DFT results

compound; system; method; remark; result
5-fold site on the GaF₃(011̄2) surface; "ligand transfer F* + SiCl4 → Cl* + SiFCl3, which hands Cl to a top Ga atom (originally bonded to 5 F; already with 2 Cl in place of as many F), 2.01 nm² slab cell"; rev-vdW-DF2//r2SCAN+rVV10; "not checked against measurements; other bonds change too; the ligand ends on another atom"; "reaction energy ΔE = E(separated products) − E(separated reactants) -0.78 eV; ΔE_des of the gaseous product -0.01 eV"
the reaction TiCpCl3* → TiCpCl2* + Cl* on Si-terminated C54-TiSi2(111) precovered with 7.3 CH3 per nm²; 1.36 nm² cell; r2SCAN+rVV10//rev-vdW-DF2; "the same calculation in rev-vdW-DF2 missed its lab check on clean surfaces' barriers; the surface itself rearranges; the layer rearranges into a lower form than its reference; the barrier may be too high, as the path starts above the reactants' lowest state; counts from the reactant's rearranged layer; the top may be too high, as its layer is in a higher form than the reactant's; may include a further rebuilding of the surface"; activation energy (Ea) relative to the adsorbed reactant state 1.04 eV
gallium zinc oxide (amorphous, 1 Ga per 2 Zn); "O atom (bonded to 4 Zn; 2.83 Å from the defect) at an O vacancy holding one H (charge -1; as H on metal; the missing O was bonded to 4 Zn; nearest metals Zn at 1.8 Å, Zn at 1.8 Å, Zn at 2.0 Å, Zn at 2.2 Å and Ga at 3.1 Å)"; HSE06 on r2SCAN geometries; "such values missed their lab check; a learned potential made the glass; it may ionize in a larger cell; metals trap two of the electrons, and in HSE06 such forms are almost never as stable as charge +1"; electric quadrupole coupling constant C_Q of the O-17 nucleus 2.63 MHz
cyclo[C(CH₂CH₃)(SiI)CHCHCHCH] on NiSi(010) with mixed Ni–Si termination (cell axes ordered b < a < c); -; rev-vdW-DF2; some starts fell apart, so it may be short-lived; "sum of net atomic Bader charges over the adsorbate -1.19 e; adsorption-induced work function shift Δφ for a surface area of 1.16 nm² per adsorbate -0.75 eV; ω_max of the adsorbate (harmonic) 3086 cm-1"
gas-phase silylation W((CH3)3CN)2(N(CH3)2)2 + SiH4 → W((CH3)3CN)2(N(CH3)2)(SiH3) + HN(CH3)2; -; PBE0-D3(BJ)//ωB97X-D3(BJ); not checked against measurements; singlet TS enthalpy relative to isolated reactants (T = 298 K) 116.3 kJ/mol
amorphous Ga-Zn oxide (Ga:Zn = 5:1); "Ga atom (bonded to 4 O; 4.00 Å from the defect) at an O vacancy (charge 0; the missing O was bonded to 2 Ga and 1 Zn; nearest metals Ga at 1.3 Å, Zn at 1.8 Å, Ga at 2.4 Å, Ga at 2.9 Å and Zn at 3.5 Å)"; r2SCAN; "such values missed their lab check; a learned potential made the glass"; "gallium-71 quadrupolar coupling C_Q 23.1 MHz; quadrupole asymmetry parameter η 0.29"
monoclinic ZrO₂; Tc_{Zr}, total magnetic moment 0 μB for q = +3 and 1 μB for q = +2; HSE06; "the host also self-traps holes; such energies were too low in their lab check"; E_opt (vertical), hole photoionization to the valence band from charge +3 1.60 eV
the reaction Ru(CO)4* → Ru(CO)3* + CO* on Ru/Si-terminated CsCl-type RuSi(110) precovered with 5.1 Cl per nm²; 0.97 nm² cell; rev-vdW-DF2; "this method missed its lab check on clean surfaces' barriers; the layer rearranges into a higher form than its reference, and a lower one may exist; the barrier may be too high, as the path starts above the reactants' lowest state; the saddle has no imaginary mode on a rigid slab"; activation energy (Ea) relative to the adsorbed reactant state 0.73 eV
uncovered (0001) surface of the hexagonal phase of La₂O₃; ordered monolayer of the alcohol C10H5F17O (R-OH → RO* + H*, R = 1H,1H,2H,2H-perfluorodecyl, H* on a surface anion); BEEF-vdW on rev-vdW-DF2 geometries; "this kind of calculation missed its lab check; at one density or more, includes a rearrangement of the surface"; packing density with the lowest energy per molecule among 2.49, 2.99 and 3.74 3.74 molecules/nm²
InGaZnO₄ (amorphous, quench rate = 3 K/ps); "O atom (neighbours Ga at 1.86 Å (which has 4 O), Ga at 1.89 Å (4 O), In at 2.17 Å (4 O); 2.4 Å from the defect) at an O vacancy (charge 0; the missing O was bonded to 2 In and 1 Ga; nearest metals In at 1.4 Å, In at 2.3 Å, Ga at 2.4 Å, In at 3.1 Å and Zn at 3.2 Å)"; HSE06 ΔSCF on r2SCAN geometries; "not checked against measurements; a learned potential made the glass"; O 1s binding energy relative to the average for oxygen in the defect-free film 0.36 eV
indium gallium oxide (amorphous, 1 In per 2 Ga); "O atom (bonded to 2 In and 2 Ga; 3.01 Å from the defect) at an O vacancy holding one H (charge +1; as H on metal; the missing O was bonded to 3 Ga; nearest metals Ga at 1.9 Å, Ga at 2.3 Å, Ga at 2.7 Å, Ga at 2.9 Å and Ga at 2.9 Å)"; r2SCAN; "not checked against measurements; a learned potential made the glass; without the cell's charged background, about 0.2 eV higher per unit of positive charge; with the core hole its sign may differ"; "initial-state ΔBE(O 1s) vs. the O mean in the defect-free film 0.39 eV; initial-state O 1s core-level binding energy shift relative to the same atom in the defect-free structure -0.07 eV"
zinc blende AlN with Mg on 8.33% of the cation sites and V on 4.17% of the cation sites; stress-free, one quasi-random Al42Mg4V2N48 cell; LDA; not checked against measurements; relative energy with respect to the wurtzite phase 86.3 meV per formula unit
MoO2I2 adsorbed on Mo(110) precovered with 7.1 CH3 per nm²; 1.12 nm² cell; optB88-vdW//rev-vdW-DF2; the same calculation in rev-vdW-DF2 missed its lab check on clean surfaces; chemisorption or physisorption energy (negative if bound) -3.23 eV
amorphous In-Zn oxide (In:Zn = 1:3); "In atom (bonded to 6 O; 3.24 Å from the defect) at an O vacancy (charge +2; the missing O was bonded to 1 In and 3 Zn; nearest metals Zn at 2.3 Å, In at 2.3 Å, Zn at 2.6 Å, Zn at 2.7 Å and Zn at 2.7 Å)"; r2SCAN; "not checked against measurements; a learned potential made the glass; without the cell's charged background, about 0.2 eV higher per unit of positive charge; with the core hole its sign may differ"; "initial-state ΔBE(In 1s) vs. the In mean in the defect-free film 0.10 eV; initial-state In 1s core-level binding energy shift relative to the same atom in the defect-free structure 0.04 eV"
the reaction Ru(acac)2(CO)2* + H* → Ru(acac)(CO)2* + Hacac* on Ru(0001); Hacac: acetylacetone (enol), acac: acetylacetonate; harmonic transition-state theory on optB88-vdW//rev-vdW-DF2; "the same calculation in rev-vdW-DF2 missed its lab check on barriers; a lower path, on which other bonds change too, may exist; an H atom lies under the surface at this top, so a lower path may exist; only an estimate, as no saddle converged"; "common logarithm of the rate constant of the forward reaction in s⁻¹ per site, at 200 °C and unit coverages 2.5; common logarithm of the rate constant of the forward reaction in s⁻¹ per site, at 300 °C and unit coverages 4.6; common logarithm of the rate constant of the forward reaction in s⁻¹ per site, at 400 °C and unit coverages 6.1"
pseudomorphic Al₀.₂₅Ga₀.₇₅N/GaN(0001); "N atom (bonded to 1 H at 1.01 Å, 1 Al at 1.91 Å and 2 Ga at 1.97 Å; bonded to the added H; 1.3 Å into the Al0.25Ga0.75N from the interface at the N face (000-1) of GaN) at interstitial H (charge +1; 2.3 Å into the Al0.25Ga0.75N from the interface at the N face (000-1) of GaN) in a stack"; r2SCAN ΔSCF on HSE06 geometries; "atoms' shifts narrowly missed their lab check; one small model of the interface; the alloy is an ordered stand-in; includes this model's interface dipole"; N 1s core-level shift relative to the mean binding energy inside defect-free GaN 1.21 eV